Simulation summary

Task: estimate the HSE result for Zn2SSe (I-42d) (-1% biaxial strain in the (110) plane).
Answer: lattice constant a 5.557 Å, lattice constant c 11.00 Å, density 4.728 g/cm³, mean distance to the nearest neighbour 2.370 Å, shortest distance from Zn to its first shell of neighbours 2.344 Å and longest distance from Zn to its first shell of neighbours 2.456 Å